SiF3CH3 adsorbed on δ-Ni2Si(100) (b < a < c setting) with Ni termination by r²SCAN+rVV10//rev-vdW-DF2 (remark: the same calculation in rev-vdW-DF2 missed its lab check on binding energies) => adsorption Gibbs free energy ΔG_ads(T, p) at T = 200 °C and p = 10 Pa, harmonic approximation 0.55 eV, adsorption Gibbs free energy ΔG_ads(T, p) at T = 300 °C and p = 10 Pa, harmonic approximation 0.78 eV, adsorption Gibbs free energy ΔG_ads(T, p) at T = 400 °C and p = 10 Pa, harmonic approximation 1.01 eV
InGaZnO4 (amorphous, low density, 5.53 g/cm³), O atom (neighbours Ga at 1.84 Å (which has 5 O), In at 2.10 Å (5 O), In at 2.15 Å (6 O)), defect-free, quenched sample 2, 1 eV broadening, energy scale calibrated to ZnO's measured peak by r²SCAN with half a core hole (remark: not checked against measurements; a learned potential made the glass) => O K-edge XAS peak cross-section (1st of 6 peaks) 0.75 Mb, cross section at the 2nd of 6 maxima in the O K-edge NEXAFS 0.85 Mb, peak absorption cross section σ_peak at the oxygen K edge (3rd peak out of 6) 0.86 Mb, O K-edge NEXAFS peak height (absolute cross section, 4th of 6 peaks) 0.87 Mb, O K-edge NEXAFS peak height (absolute cross section, 5th of 6 peaks) 0.56 Mb, O K-edge NEXAFS peak height (absolute cross section, 6th of 6 peaks) 0.48 Mb
TiF4/purge/SiH2Cl2/purge sequence for thermal TiSi2 ALD on C54-TiSi2(111) with Si termination, doses: 10 Pa for 2 s then 100 Pa for 10 s, with 5 s purges by a mean-field microkinetic model on optB88-vdW//rev-vdW-DF2 (worse than guessing on published processes) (remark: this model missed its lab check; some by-products' volatility is assumed; saturation is unsure, as dense layers rebuild the surface; no growth of TiSi2; that may be false, as this functional puts deposition too far uphill) => net Si loading per cycle at T = 100 °C 0.027 atoms/nm², net Ti loading per cycle at T = 100 °C 0.013 atoms/nm²
2-atom silver nucleus on α-cristobalite SiO2(101) bearing 4.9 single (non-geminal) silanols per nm², lowest form found, unreacted with the surface by rev-vdW-DF2 (remark: the same calculation in r2SCAN+rVV10 missed its lab check) => energy gain per atom on clustering of isolated adatoms (positive if clustering is favourable) 1.02 eV, E_detach (one atom to an isolated adatom) 2.03 eV, E_f/atom, referenced to the bulk metal 1.53 eV, binding energy per atom relative to free atoms (positive = bound) 1.24 eV
cubic In2O3, K_In, S6-symmetric In site, charge -2 by DFT-HSE06 => on-site spring constant k_min of potassium in the most compliant direction 3.4 eV/Å², K self-force constant in the principal direction of intermediate stiffness 9.2 eV/Å², largest eigenvalue of the on-site force-constant matrix of K 9.2 eV/Å²
gaseous tert-butanol (tBuOH), C atom (bonded to 3 H and C; one of 3 alike), isolated molecule by PBEsol ΔSCF on r²SCAN+rVV10 geometries => C 1s BE (vs. E_vac, one-point calibration to experiment) 290.55 eV, C 1s core-level shift with respect to C bound to 4 H atoms in gaseous CH4 -0.29 eV
gaseous SiN⁺, triplet, cation of: silicon mononitride by ωB97M-V//ωB97X-D3(BJ) (remark: the singlet is spin-contaminated, so the true gap is probably about twice this) => E(singlet) − E(triplet) 0.63 eV
wurtzite AlN with La on 16.7% of the cation sites, with the dopants filling adjacent basal planes in turn, stress-free, Al40La8N48 cell, uniform polarization reversal through the layered hexagonal structure by DFT-r2SCAN (remark: the same calculation in r2SCAN+rVV10 missed its lab check; real films switch at far lower fields) => forward intrinsic coercive field (maximum-slope estimate from the switching path) 35.7 MV/cm, intrinsic coercive field from the maximum slope of the switching path, backward 35.8 MV/cm
gas-phase reaction AlH2(hmds) → AlH2 + hmds, hmds: bis(trimethylsilyl)amido by a collision-limit estimate on ωB97M-V//PBE0-D3(BJ) (remark: not checked against measurements) => common logarithm of an upper bound on the high-pressure-limit rate constant in s⁻¹ at 200 °C -32.8, common logarithm of an upper bound on the high-pressure-limit rate constant in s⁻¹ at 300 °C -23.7, common logarithm of an upper bound on the high-pressure-limit rate constant in s⁻¹ at 400 °C -17.3
amorphous In-Ga-Zn oxide (In:Ga:Zn = 4:1:1), O atom (bonded to 1 In, 1 Ga and 1 Zn; 3.89 Å from the defect) at interstitial H (charge +1; as a hydroxyl; nearest metals Zn at 2.5 Å, In at 2.6 Å, Ga at 2.6 Å, In at 2.7 Å and In at 3.0 Å) by DFT-r2SCAN (remark: such values missed their lab check; a learned potential made the glass) => ¹⁷O C_Q 5.81 MHz, asymmetry ηQ of the quadrupole coupling tensor 0.51
electron-induced dipolar dissociation (DD) of an isolated Sn(CF3) molecule into Sn⁺ and [CF3]⁻ by r²SCAN-D4//ωB97X-D3(BJ) (remark: not checked against measurements) => reaction threshold energy from thermochemistry at 0 K 7.91 eV
GaN, As_N-B_Ga complex, charge 0, atom: As with 1 B at 2.02 Å and 3 Ga at 2.28 Å, part of the defect by PBEsol ΔSCF on r²SCAN geometries (remark: such values missed their lab check) => As 3d XPS chemical shift vs. As on the Ga site (q = +2) -4.68 eV
Ta [Im-3m] by DFT-r2SCAN (remark: not checked against measurements) => bulk ballistic conductance per unit area along [110] at 300 K 1.70 ×10¹⁵ S/m²
gaseous tetramethoxotitanium (Ti(OMe)4), O atom (bonded to C and Ti; one of 4 alike), isolated molecule by HSE06 ΔSCF on r²SCAN+rVV10 geometries => O 1s BE (vs. E_vac, one-point calibration to experiment) 536.91 eV, O 1s core-level shift with respect to O bound to 2 H atoms in gaseous H2O -2.99 eV
the gas-phase dissociative ionization e⁻ + Zr(CF3)(OMe)3 → Zr(OMe)3⁺ + CF3 + 2 e⁻ by ωB97M-V//ωB97X-D3(BJ) (remark: not checked against measurements) => reaction threshold energy from thermochemistry at 0 K 9.21 eV
hexagonal Hf5ZnSb3 [P6_3/mcm], r2SCAN structure by LAK + Boltzmann transport with a constant mean free path (remark: not checked against measurements) => [ρ(B) − ρ(0)]/ρ(0) (orbital, B ⊥ J, mean of three axes, Bλ = 100 T nm) 4.6 %, [ρ(B) − ρ(0)]/ρ(0) (orbital, B ⊥ J, mean of three axes, Bλ = 1000 T nm) 67 %, ordinary (orbital) longitudinal magnetoresistance averaged over three axes at a field–mean-free-path product of 100 T nm 2.5 %, ordinary (orbital) longitudinal magnetoresistance averaged over three axes at a field–mean-free-path product of 1000 T nm 29 %
4H-SiC, Sb–vacancy pair moving on the Si sublattice, path: the lowest for long-range travel within one plane, charge +1 by DFT-r2SCAN (remark: a rival form or path lies close; not checked against measurements) => migration volume (positive if pressure raises the barrier) 11.3 Å^3
a-InGaZnO (In:Ga:Zn = 3:1:1), O atom (neighbours Zn at 1.98 Å (which has 5 O), Zn at 2.12 Å (4 O), In at 2.14 Å (6 O), In at 2.23 Å (5 O); 3.48 Å from the defect) at an O vacancy holding one H (charge +1; as H on metal; the missing O was bonded to 2 In and 1 Zn; nearest metals In at 1.8 Å, Zn at 1.9 Å, In at 2.1 Å, In at 3.3 Å and Zn at 3.4 Å) by LAK on r²SCAN geometries (remark: such values missed their lab check; a learned potential made the glass; includes a lasting rearrangement of the glass) => ¹⁷O C_Q 2.30 MHz, asymmetry ηQ of the quadrupole coupling tensor 0.75
ligand redistribution IrF6(g) + Al(C2H5)3(g) → Ir(C2H5)F5(g) + Al(C2H5)2F(g) by ωB97M-V//ωB97X-D3(BJ) (remark: not checked against measurements; strong spin-orbit coupling is left out) => transition-state enthalpy at 298 K (relative to the separated reactants, quartet path, step 1 of 2) -260.5 kJ/mol
CH3C adlayer on Al-terminated Al3Ta(110), 1.4 nm² cell by RPBE//rev-vdW-DF2 (remark: not checked against measurements; the surface itself rearranges; at best metastable in rev-vdW-DF2; lies above a mixture of thinner and denser layers in rev-vdW-DF2) => ΔEf per adsorbate at 9.3 nm^-2 vs. CH4(g) and H2(g), mean 3.54 eV
the aqueous equilibrium [Pt(NH3)3(H2O)]²⁺ + NH3 ⇌ [Pt(NH3)4]²⁺ + H2O by DLPNO-CCSD(T)/CBS//B3LYP-D4 plus ωB97M-V/SMD solvation with no outer waters (remark: the same calculation in ωB97M-V/SMD missed its lab check; the method's mean absolute error on like measurements is 9.5 log units) => decadic logarithm of the complexation constant at 25 °C 12.6
P at the (11-23)[1-100] symmetric tilt grain boundary in hcp Ru, substituting for Ru 0.6 Å from the boundary plane, one solute atom per 0.83 nm² by DFT-r2SCAN (remark: this method missed its lab check) => E_seg relative to a substitutional site in bulk Ru (negative if bound) -1.71 eV
gas-phase reaction GeCl3(NEtMe) → GeHCl3 + MeN=CHMe by PBE0-D3(BJ) => imaginary frequency of the transition state (absolute value) 893 1/cm, RTS(C-H) for bond breaking 1.771 Å, RTS(Ge-N) for bond breaking 1.922 Å, internuclear distance of the partially formed Ge-H bond in the activated complex 1.723 Å
Au(111)/w-GaN(0001)/Au(111) capacitor in short circuit, 8 cation planes thick, fcc Au strained to fit the film, abrupt single-domain model by r²SCAN+rVV10 (remark: not checked against measurements) => minimum principal strain of the electrode matched to the film (tensile positive) -3.5 %, maximum in-plane principal strain applied to the electrode to match the film (positive for tension) -3.5 %